{"formula": "zircon-type ThSiO4", "case": "(110) facet, 7.6 Å slab", "xc": "HSEsol", "computed bandgap [eV]": 5.62}
{"formula": "In2CTe", "sg": "R3m", "case": "(11-20) facet, 7.9 Å slab", "xc": "PBEsol", "average nearest-neighbour interatomic distance [Å]": 2.319, "height difference between the highest and lowest nuclei in the film [Å]": 6.866, "smallest interatomic separation [Å]": 2.109}
{"formula": "Cr", "sg": "Im-3m", "case": "(001) surface, 7.0 Å film", "xc": "rev-vdW-DF2", "remark": "doubtful", "WF [eV]": 4.37, "measured": "Cr (Im-3m): work function 4.5 eV (approximate)"}
{"formula": "Fe3CoPdNi", "sg": "Amm2", "xc": "PET-OMat-S (machine-learned potential)", "cell volume per atom [Å3/atom]": 12.1}
{"formula": "InGa5Se6", "sg": "Cm", "case": "ultrathin sheet, layer number N = 1", "xc": "PET-OMat-S+D3(BJ) (machine-learned potential)", "cleavage energy [J m-2]": 0.30}
{"formula": "Pb6SSe5", "sg": "C2/m", "xc": "PBE", "remark": "without LO-TO splitting", "highest phonon wavenumber at q = 0 (without LO–TO splitting) [1/cm]": 159}
{"formula": "TaMoS4", "sg": "Pmmn", "xc": "optB88-vdW", "density of states N(E) averaged over approximately EF ± 0.4 eV [states/eV per atom]": 0.421}
{"formula": "SrMgC2O6", "sg": "Pmc2_1", "xc": "SevenNet-l3i5 (machine-learned potential)", "Hill-averaged shear modulus GH [GPa]": 23.42, "isotropic Young's modulus in the Voigt–Reuss–Hill (VRH) scheme [GPa]": 62.40, "highest Γ-point phonon frequency of the simulation cell [1/cm]": 1590, "isotropic Poisson ratio (VRH)": 0.332, "longitudinal wave velocity of the polycrystalline aggregate [km s⁻¹]": 5.320, "shear sound speed (polycrystalline) [km s⁻¹]": 2.669}